Calculated properties

Task: estimate the r²SCAN result for GdLiOSe in P4/nmm.
Answer: E_f -2.6 eV atom⁻¹

Task: estimate the r²SCAN result for the (011) face of Cu7S4 in P1.
Answer: surface energy 0.3 J m-2

Task: estimate the r2SCAN+rVV10 result for Be3TeSe2 in P61.
Answer: rigidity modulus 51 GPa and Young's modulus (Y) 124 GPa

Q: What does r2SCAN+U give for BaSr11Fe8O24 in P4mm?
A: The incompressibility is 120 GPa.